DFT results

amorphous SiO2 surface with OH at an areal density of 4.1 nm⁻², C atom (in a molecule with no bond to the surface; bonded to 3 H and N; one of 6 alike) of intact adsorbed ZrCp(NMe2)3, coverage 0.69 per nm²; r2SCAN on r2SCAN+rVV10 geometries (remark: one small patch, and a learned potential made the glass; the surface is metastable, as it has a lower form; at best metastable, as a reacted form is lower); Bader charge of C (ground state): 0.44 e; Bader charge of C (with the core hole, counting its charge): -0.74 e; adsorbate's gain of Bader electrons with the core hole (which overstates the charge transfer): 0.05; range of the initial-state C 1s shifts over the like atoms (highest less lowest): 0.30 eV
Ru(0001)-(2×2) with 0.25 ML of O in hcp sites, C atom (bonded to O and 2 C) of intact adsorbed acetone, coverage 0.99 per nm²; r2SCAN on r2SCAN+rVV10 geometries; Bader charge of C (ground state): 0.92 e; Bader charge of C (with the core hole, counting its charge): -0.20 e; adsorbate's gain of Bader electrons with the core hole (which overstates the charge transfer): 1.02